a-HfO2 (6.7 OH/nm²), (cyclopentadienyl)tris(dimethylamido)zirconium adsorbed on a full inhibitor layer of butanethiol (bound by BuSH + OH* → C4H9S* + H2O; 3.3 per nm²), less one molecule per cell,, 1.19 nm² periodic slab, gas held at 10 Pa | transition-state theory on HSE06-D3(BJ)//r2SCAN+rVV10 (remark: not checked against measurements; one patch of a glass that a learned potential made; with estimated vibrations) | base-10 logarithm of the equilibrium fractional coverage of the intact adsorbate at 250 °C, without reactions: -5.6
clean TiN(100), (cyclopentadienyl)indium adsorbed on a full inhibitor layer of butanethiol (bound by BuSH → C4H9S* + ½ H2; 5.6 per nm²), less one molecule per cell,, 1.78 nm² periodic slab, gas held at 10 Pa | transition-state theory on rev-vdW-DF2//r2SCAN+rVV10 (remark: not checked against measurements; its electronic state is in doubt; the reference layer relaxed to a lower form; with estimated vibrations) | base-10 logarithm of the equilibrium fractional coverage of the intact adsorbate at 250 °C, without reactions: -9.6
bare Cu(111), reaction HfCp2Me2 → HfC11H13* + CH3* (HfCp2Me2 = bis(cyclopentadienyl)dimethylhafnium) at a full inhibitor layer of butanethiol (bound by BuSH → C4H9S* + ½ H2; 6.1 per nm²), less one molecule per cell,, 1.48 nm² cell | rev-vdW-DF2//r2SCAN+rVV10 (remark: not checked against measurements; a surface atom is drawn up, over an unknown barrier; from a constrained structure, not a true saddle; the inhibitors move aside, over an unknown barrier) | apparent barrier (transition state vs. separated reactants): 4.99 eV | activation barrier relative to the adsorbed state: 5.49 eV | ΔE_TS = E_TS(with inhibitor) − E_TS(without inhibitor), best site on each surface: 4.93 eV
clean W(110) surface, tetrakis(dimethylamido)molybdenum adsorbed on a full inhibitor layer of butanethiol (bound by BuSH → C4H9S* + ½ H2; 6.1 per nm²), less one molecule per cell,, surface cell area 1.48 nm² | rev-vdW-DF2//r2SCAN+rVV10 (remark: not checked against measurements; the reference layer relaxed to a lower form) | non-dissociative adsorption energy (negative if bound): -0.50 eV
amorphous SiO2 with 4.1 OH per nm², reaction [C6H5O3P]H* + Ru(EtCp)2 → [C6H5O3P]Ru(EtCp)* + EtCpH (Ru(EtCp)2 = bis(ethylcyclopentadienyl)ruthenium) at a full inhibitor layer of phenylphosphonic acid (bound by PhPO3H2 + OH* → PC6H6O3* + H2O; 3.4 per nm²), 1.45 nm² cell, gas at 10 Pa | transition-state theory on HSE06-D3(BJ)//r2SCAN+rVV10 (remark: not checked against measurements; from a constrained structure, not a true saddle; one patch of a glass that a learned potential made; the slab has a lower form; with estimated vibrations) | log10 of the net rate per site in s⁻¹ at 150 °C, ignoring competing reactions: -26.0 | log10 of the net rate per site in s⁻¹ at 250 °C, ignoring competing reactions: -21.7 | log10 of the net rate per site in s⁻¹ at 350 °C, ignoring competing reactions: -18.7
clean Ru(0001) surface, reaction C3H8ClSi* → CH2* + C2H6ClSi* at a full inhibitor layer of chlorotrimethylsilane (bound by SiMe3Cl → SiC3H8Cl* + ½ H2; 2.5 per nm²), surface cell area 1.57 nm² | r2SCAN+rVV10 (remark: some of the layer's molecules broke further as it was packed) | partial charge of the reacting Ru atom at the transition state from Bader analysis: -0.03 e | partial charge of the reacting Si atom at the transition state from Bader analysis: 2.79 e | partial charge of the reacting C atom at the transition state from Bader analysis: -1.09 e